Computed values

HSE06 predicts that a W(C) center in C (space group Fd3̄m) (charge +1, spin 1/2, about D2d symmetry, nucleus: C with 4 C at 1.53 to 1.56 Å, 2.97 Å from the atom with the most spin, mean of 4 alike) has a ¹³C isotropic hyperfine parameter a_iso of -1.57 MHz, a b(¹³C) (where A∥ = a + 2b) of 0.56 MHz, a spin-up minus spin-down electron count in the atom's Voronoi cell of -0.001 electrons and a local p-channel spin population (PAW-sphere projection) of -0.001 electrons.
RPBE//r²SCAN+rVV10 predicts that the reaction Al(OCH3)2* + CH3OH(g) → Al(OCH3)3* + H* (on O) at a top Al atom (originally bonded to 3 O) on clean α-Al₂O₃(0001) (cell area 1.37 nm²) (remark: not checked against measurements) has a reaction energy of ligand uptake of -2.46 eV.
rev-vdW-DF2 gives RuF₅ on the (0001) surface of ruthenium precovered with 13.8 aluminum atoms per nm² (A = 1.02 nm²) (remark: an adsorbed state may be short-lived; it may split as it lands) a q_ads (Bader) of -3.21 e, a work function change upon adsorption, ΔΦ of 1.12 eV and an upper end of the adsorbate's harmonic vibrational spectrum of 591 cm-1.
RPBE ΔSCF on r²SCAN+rVV10 geometries gives an N atom (in C2H6N; bonded to 2 C, and to Ti of the surface) of reacted ZrCp(NMe2)3 (split into C9H17N2Zr (on Si and Ti) and C2H6N (on Ti)) on clean C54-TiSi₂(001) slab (areal coverage of 0.64 per square nanometer) (remark: not checked against measurements; the thin slab distorts; the surface is metastable, as it has a lower form; other products may be lower) a core-level N 1s binding-energy shift (relative to N bonded to 2 C and Zr in gaseous ZrCp(NMe2)3, a mean over 3 such atoms, after adding the adsorbate-free surface's work function) of -1.26 eV.
r²SCAN+rVV10 predicts that a surface Zn atom (bonded to 4 O; 1.2 Å below the adsorbate-free surface's top heavy atom; one of 3 alike) beside reacted SiHCl3 (split into Cl2HSi (on O) and Cl (on Zn)) on hydroxylated wurtzite ZnO(0001), with 5.6 bridging OH per nm² (coverage 0.92 per nm²) (remark: the slab has an unscreened polarization field; other products may be lower) has a length of the shortest zinc–oxygen bond of 1.97 Å and a maximum bond distance r_max(Zn–O) of 2.11 Å.
rev-vdW-DF2 gives Co(NO) on Al/Co-terminated CoAl(110) with 11.0 preadsorbed O atoms/nm² (A = 0.91 nm²) (remark: this method missed its lab check on clean surfaces; it binds differently on the clean surface) a ΔΔE_ads vs. clean surface (positive = weaker binding) of 0.10 eV.
HSE06 + transition-state theory with r²SCAN prefactors gives H_i defect in amorphous Ga-Zn oxide, cation ratio Ga:Zn = 1:5 (N = 150 atoms, sample 6) (remark: a learned potential made the glass; the activation energy is too high, to judge by measurements) a log10 D (cm²/s) at 100 °C, q = +1 of -19.9.
HSE06 gives a Cr(Al) center in wurtzite AlN (space group P6₃mc) (charge +1, spin 1, about C3v symmetry, nucleus: Al with 4 N at 1.87 to 1.94 Å, 3.07 Å from the atom with the most spin, mean of 3 alike) a ²⁷Al quadrupolar coupling constant of 6.37 MHz, a quadrupole asymmetry parameter of 0.15, a spin-up minus spin-down electron count in the atom's Voronoi cell of 0.005 electrons, a spin-up minus spin-down s occupation in the atom's PAW sphere of 0.002 electrons, a local p-channel spin population (PAW-sphere projection) of 0.003 electrons and a d contribution to the site's PAW-sphere spin magnetisation of 0.001 electrons.
r²SCAN ΔSCF on r²SCAN+rVV10 geometries gives a C atom (in CH3; bonded to 3 H, and to 3 Rh of the surface) of the adsorbed product of the step NMe2* → NMe* + CH3* (earlier: NMe2 is adsorbed alone) on adsorbate-free Rh (111) facet (areal coverage of 1.01 per square nanometer) (remark: its lab check passed, but had no case like this; the product may have lower forms) a binding energy of the C 1s photoemission line (zero at the Fermi level, calibrated using one measured line) of 284.04 eV.
HSE06-D3(BJ)//r²SCAN+rVV10 gives the etch step (*N)SiCl3 + Cl2(g) → *NCl + SiCl4(g) (Cl2 breaking the last Si-N back bond; once the site has reacted with 2 HCl) on β-Si₃N₄(0001) surface with 6.0 Cl atoms and 6.0 NH groups per nm² (in-plane cell area of 1.50 nm²) (remark: r2SCAN+rVV10 missed its lab check on barriers; a lower path may exist; includes the strain of a crowded layer) an activation barrier relative to the adsorbed reactants of 2.38 eV, a saddle-point energy relative to the separated-reactant asymptote of 2.14 eV, an energy barrier for the back reaction from the adsorbed product complex of 3.22 eV and a max(E_later − E_earlier) over all pairs of states on the reaction pathway, desorption included of 2.38 eV.
r²SCAN predicts that a Sᵢ center in CoSi (space group P2₁3) (sulfur in its most stable position, adjacent to 3 Co and 2 Si, with off-site displacement of host Si) has a Bader charge on S of -1.32 e and a Bader atomic volume of sulfur of 13.5 Å³.
r²SCAN on HSE06 geometries predicts that the (Fe(Ga)–Li(Ga)) defect complex in β-Ga₂O₃ (charge -2, spin 5/2, on the Ga site with 6 O at a mean 2.00 Å and the Ga site with 6 O at a mean 2.00 Å, about C1 symmetry, nucleus: O with 1 Ga at 1.79 Å, 1 Fe at 1.86 Å and 1 Li at 2.06 Å, 1.86 Å from the atom with the most spin) (remark: in a test radical the isotropic part was over 25% off the all-electron value) has a ¹⁷O Fermi contact term of -18.4 MHz and an anisotropic ¹⁷O hyperfine coupling constant b (A∥ = a + 2b) of -2.07 MHz.
rev-vdW-DF2 gives the band of the antisymmetric Ru-Al stretch of Al bonded to eight Al and Ru (mixed with the motion of the slab's own bonds; one mode per cell) at the reacting site after the step RuCp2 → Ru(C5H5)* + C5H5* on bare (111)-oriented Al (simulation cell of 1.1 nm²) (remark: not checked against measurements; the product may have lower forms; less sure, as it couples to atoms that were held) a per-cell infrared absorption intensity for light polarized normal to the surface of 0.0 km/mol.
rev-vdW-DF2 gives the reaction H₂* → 2 H* on Cl-precovered (9.6 nm⁻²), Si-terminated tetragonal WSi₂(112) (A = 1.24 nm²) (remark: this method missed its lab check on clean surfaces' barriers; the barrier may be far too high, as the path may not begin at the reactant's lowest pose; the saddle has no imaginary mode on a rigid slab; the surface itself rearranges; counts from the reactant's rearranged layer; the search may have missed a lower arrangement of the layer; may include a further rebuilding of the surface; DFT didn't follow the whole path; it binds differently on the clean surface) a change in apparent activation energy relative to the clean surface, both measured from the gas phase of 0.02 eV.
r²SCAN predicts that O vacancy in the vicinity of the a-Al₂O₃/a-ZrO₂ interface (1.8 Å into the amorphous ZrO2 from interface 1, total charge 0, reaction: the O vacancy + H2 → 2 H on its cations) (remark: one path at one site in one model; not checked against measurements) has a final-state energy relative to the isolated neutral site and gas-phase H₂ of -0.93 eV.
harmonic transition-state theory on optB88-vdW//rev-vdW-DF2 predicts that the elementary step MoF₅* → MoF₄* + F* on the Si-terminated (110) surface of Mo₃Si at a preadsorbed Si coverage of 17.7 nm⁻² (A = 1.35 nm²) (remark: the same calculation in rev-vdW-DF2 missed its lab check on clean surfaces' barriers; the surface itself rearranges; the barrier may be too high, as the path starts above the reactants' lowest state; the search may have missed a lower arrangement of the layer; the barrier may be too low, as DFT didn't follow the whole path) has a log10 of the forward rate coefficient in s⁻¹ at 200 °C of 9.0, a log10 of the forward rate coefficient in s⁻¹ at 300 °C of 9.6, a log10 of the forward rate coefficient in s⁻¹ at 400 °C of 10.1 and a log10 of the reverse rate constant in s⁻¹ at 300 °C, per site at unit coverages of 4.0.
ωB97M-V/SMD//B3LYP-D4 gives the aqueous cleavage of the Sn-O bond of Sn(OH)-OSnOH (a cluster model of SnO) by HCl (3 further explicit waters, etchant at 1 mol/L, its parts already together, a path on which the metal first binds the new group) (remark: this method missed its lab check; the change with temperature is unreliable; rough, as its top isn't a saddle; the metal has fewer neighbors than in many solids, so may react far more easily than its film; the metal may hold too few waters; ωB97M-V's barriers on metals are below measured ones; forms with a further bridge, which can be much lower, were left out) an activation free energy at 80 °C (largest rise from the reactants or any earlier minimum) of 21.2 kJ mol⁻¹ and a base-10 logarithm of the per-bond Eyring rate in s⁻¹ at 80 °C and a pre-associated etchant concentration of 1 mol L⁻¹ of 9.7.
HSE06 predicts that Ga on As's site next to Ga on As's site in zinc-blende GaAs (space group F-43m) (charge 0, spin 1, about Cs symmetry, nucleus: Ga with 4 Ga at 2.40 to 2.57 Å, part of the defect and with the most spin, mean of 2 alike) (remark: the ground state is unsure; the isotropic part lacks core polarization) has a principal value of A(⁶⁹Ga) closest to zero of 34.6 MHz, an intermediate-magnitude principal value of the ⁶⁹Ga hyperfine tensor of -86.0 MHz and a ⁶⁹Ga principal hyperfine coupling constant (largest in magnitude) of -86.6 MHz.
r²SCAN-D4/SMD//B3LYP-D4 gives water attack on SiH(SiH₃)(OH)-H (a cluster analogue of silicon) with Si–H bond rupture in aqueous media (associative reaction in pure water with 3 more waters included explicitly) (remark: this method missed its lab check) an activation free energy at 25 °C (largest rise from the reactants or any earlier minimum) of 80.1 kJ mol⁻¹ and a log10 of the pseudo-first-order Eyring rate constant per bond in s⁻¹ at 25 °C in pure water of -1.2.
rev-vdW-DF2 gives the band of the bend of OH bonded to Si (mixed with the Si-O stretch of OH bonded to Si; bend of OH bonded to B; the highest in wavenumber of 3 such; 2 modes per cell) at the reacting site before the step B-O-H* + HfCl4 → B-O-HfCl3* + HCl (earlier: BCl3 binds at O-H and loses Cl as HCl, then H2O replaces the grafted group's Cl with OH, releasing HCl (twice)) on (101) surface of α-cristobalite SiO₂ with 4.9 Q³ silanols/nm² (simulation cell of 1.6 nm²) (remark: such values missed their lab check in r2SCAN+rVV10) an intensity-weighted centroid of the harmonic frequencies of 975 cm-1.
r²SCAN gives a Niᵢ center in YAG (Y₃Al₅O₁₂) (space group Ia3̄d) (remark: this charge state isn't settled) a distance between Ni and its nearest neighbor O in the +3 charge state of 1.82 Å.
HSE06 on r²SCAN+rVV10 geometries gives Hf₀.₅Zr₀.₅O₂ (polar orthorhombic Pca2₁) doped with Sc on 12.5% of the cation sublattice and charge-balanced by vacancies on 3.12% of O sites (film orientation (111), 0% biaxial strain, single quasi-random Hf₁₄Zr₁₄Sc₄O₆₂ supercell, lowest unconstrained path located for switching 32 formula units) (remark: not checked against measurements) a transition-state energy for polarization switching, relative to the initial polar state of 21.8 meV per formula unit.
r²SCAN gives Nb (space group Im3̄m) ((110)[11̄0] shear loading, all other σ_ij = 0) a Cauchy shear stress at 1.4% shear strain of 0.83 GPa and a Cauchy shear stress at 3.5% shear strain of 1.98 GPa.
PBEsol gives the Σ3 (111)[11̄0] symmetric tilt grain boundary in fcc Au (loaded normal to the GB at 0 K, lateral dimensions fixed, 12-site bicrystal, minimum width 2.9 Å, GB spacing 14 Å, 450 eV cutoff, strain relative to the clean bicrystal length, tension positive) a normal stress σ at a strain of 0% of 0.2 GPa, a normal stress σ at a strain of 3% of 6.0 GPa, a normal stress σ at a strain of 6% of 10.0 GPa, a normal stress σ at a strain of 9% of 12.9 GPa, a normal stress σ at a strain of 12% of 15.0 GPa and a normal stress σ at a strain of 12.75% of 12.5 GPa.
harmonic transition-state theory on r²SCAN+rVV10//rev-vdW-DF2 gives the reaction NiCl2* + Si* → NiCl* + SiCl* on Ni/Si-terminated NiSi(010) (axes b < a < c) (remark: the same calculation in rev-vdW-DF2 missed its lab check on barriers; the barrier may be too low, as DFT didn't follow the whole path) a log10 of the forward rate coefficient in s⁻¹ per surface site at 200 °C, for unit coverages of the reactants of 7.7, a log10 of the forward rate coefficient in s⁻¹ per surface site at 300 °C, for unit coverages of the reactants of 8.6, a log10 of the forward rate coefficient in s⁻¹ per surface site at 400 °C, for unit coverages of the reactants of 9.2 and a log10 of the reverse rate constant in s⁻¹ at 300 °C, per site at unit coverages of 3.8.
rev-vdW-DF2 predicts that an ordered monolayer of the phosphonic acid C10H6F17O3P (R-PO(OH)2 → RPO3H* + ½ H2, R = 1H,1H,2H,2H-perfluorodecyl) on bare WC(0001), ending in W (coverage 2.28 molecules nm⁻², 1 per surface cell) (remark: not checked against measurements) has a monolayer formation energy per molecule from the uncoated substrate and the vapor (negative values favorable) of -3.15 eV, a reaction energy per unit area relative to the uncoated surface and gas-phase molecules (negative = favorable) of -7.2 eV/nm² and a work function of the surface without the monolayer of 5.13 eV.
HSE06 predicts that an As dangling bond (backed by one Al, one Ga and one In) near the interface of Al2O3 on As-terminated In0.5Ga0.5As(001) (1.0 Å into the In0.5Ga0.5As from interface 2, the lower As-terminated (001) face of In0.5Ga0.5As against Al2O3, total charge 0, reaction: As-H + NH3 → As-NH2 + H2) (remark: one path at one site in one model; an end point may not be fully relaxed; the path dips below its end; not checked against measurements) has a final-state energy minus the summed energies of the separate neutral passivated site and gas-phase NH₃ molecule of 1.74 eV.
optB86b-vdW gives 5L WS₂ (AbA/BcB/CbC/BcB/AbA) (stacking order: bottom → top, anions: uppercase) (remark: not checked against measurements; this method probably binds layers somewhat too strongly) an interlayer binding energy per unit area per interface of 25.26 meV/Å².
PBEsol on r²SCAN+rVV10 geometries gives a shorted capacitor of monoclinic (P21/c) Hf0.5Zr0.5O2 (001) between O-ended IrO2(100) electrodes (8 cation planes thick, ordered alloy, clamped to the polar phase's lattice, twofold axis a along the polar phase's long axis, rutile IrO2 strained to fit the film, abrupt single-domain model) (remark: not checked against measurements) a magnitude of E_⊥ in the film of 1.3 MV/cm.
PBEsol (partly with r²SCAN force constants) + T-matrix and Boltzmann transport gives a Ptᵢ center in diamond-cubic Ge (charge q = 0, n_def = 1×10²⁰ cm⁻³) (remark: the same calculation in r2SCAN missed its lab check; from a small supercell, whose images affect the defect strongly; the host's gap nearly or wholly closes in this functional; rough, as an atom is too loosely held to be harmonic; sensitive to a small gap between the defect's levels) a phonon thermal conductivity at 300 K including only the defect's force-constant perturbation and not its mass of 29.0 W/m·K.
PBEsol gives W substituting for Al at the Σ7 (321)[1̄11] symmetric tilt grain boundary in CsCl-type RuAl (one impurity atom per 1.00 nm²) (remark: not checked against measurements) a solute segregation energy to the energetically preferred site from a substitutional site in bulk RuAl (negative if bound) of 0.20 eV.
rev-vdW-DF2 predicts that an isolated Ti adatom on a 1T-ZrS₂ monolayer (remark: the same calculation in r2SCAN+rVV10 missed its lab check on barriers; assumes that the spin changes freely along the path) has an activation energy for adatom hopping along the easiest direction of 1.139 eV.